Calculated properties

CCSD(T)//ωB97X-D3(BJ) gives the Cl⁻ + Au(PH3)⁺ ion-pair channel of gas-phase AuCl(PH3) under electron impact (remark: not checked against measurements) a minimum energy thermochemically required for the reaction at 0 K of 7.45 eV. r²SCAN predicts that an O atom (bonded to 1 In and 2 Ga; 3.58 Å from the defect) at interstitial H (charge -1; as a hydroxyl; nearest metals In at 2.5 Å, In at 2.7 Å, Zn at 2.7 Å, In at 2.7 Å and In at 2.9 Å) in InGaZnO4 (amorphous, low density, 5.53 g/cm³) (remark: not checked against measurements; a learned potential made the glass; metals trap two of the electrons, and in HSE06 such forms are almost never as stable as charge +1; includes a lasting rearrangement of the glass; without the cell's charged background, about 0.2 eV higher per unit of positive charge; with the core hole its sign may differ) has an initial-state O 1s core-level shift (CLS) from the mean O binding energy in the defect-free film of -0.14 eV and a ΔEB(O 1s, initial state) with respect to the same site in the defect-free cell of -0.31 eV. HSE06 on r2SCAN geometries gives 1.3×10²¹ cm⁻³ Al-doped SiC (polytype 4H, P63mc, Si-site dopant fraction 2.78%) (neutral dopants periodically arranged on hexagonal sites (4 C neighbors, symmetry 3m), undoped lattice constants from r2SCAN, SOC omitted) (remark: this method missed its lab check; another form is close in energy, and other methods may prefer it) a calculated change in the gap between the host-like VBM and CBM on doping of -0.116 eV. r2SCAN+rVV10 predicts that tricarbonyl(cycloheptatriene)molybdenum adsorbed on a full inhibitor layer of (dimethylamino)trimethylsilane (bound by SiMe3(NMe2) + H* → SiC3H9* + C2H7N; 2.8 per nm²), less one molecule per cell, on a-SiO2 with an OH site density of 4.1 sites/nm² (1.45 nm² supercell) (remark: one patch of a glass that a learned potential made; the slab has a lower form) has a d_min(O_molecule–H_inhibitor) of 2.53 Å, a height of the precursor Mo atom above the topmost heavy atom of the undisturbed layer of 1.3 Å and a Bader charge of the adsorbate of -0.01 e. optB88-vdW//rev-vdW-DF2 gives the reaction CH3NC* → CH3* + CN* on Mo/N-terminated β-Mo2N(001) (remark: not checked against measurements) a reaction energy relative to isolated adsorbed species, without coadsorbate interactions of -0.26 eV. LAK on r2SCAN geometries gives a Ga atom (bonded to 4 O; 3.17 Å from the defect) at interstitial H (charge -1; as H on metal; nearest metals Ga at 1.7 Å, Zn at 1.8 Å, Zn at 2.7 Å, Ga at 3.0 Å and Ga at 3.1 Å) in amorphous In-Ga-Zn oxide (In:Ga:Zn = 2:2:1) (remark: such values missed their lab check; a learned potential made the glass; usually not the lowest form at this charge) a ⁷¹Ga C_Q of -14.8 MHz. optB88-vdW//rev-vdW-DF2 predicts that HCl adsorbed on Al/Ni-terminated NiAl(110) precovered with 8.5 O per nm² (0.94 nm² cell) (remark: the same calculation in rev-vdW-DF2 missed its lab check on clean surfaces) has a surface binding energy of the adsorbate, Eb (negative if bound) of -0.33 eV and a ΔE_ads relative to the clean surface (positive = weaker adsorption) of -0.06 eV. r2SCAN+rVV10//rev-vdW-DF2 predicts that adsorbed SiH3SiH2 on Ni(111) (remark: the same calculation in rev-vdW-DF2 missed its lab check; some starts fell apart, so it may be short-lived) has a reaction energy of formation from gaseous SiH4 and gaseous H2 of -1.99 eV.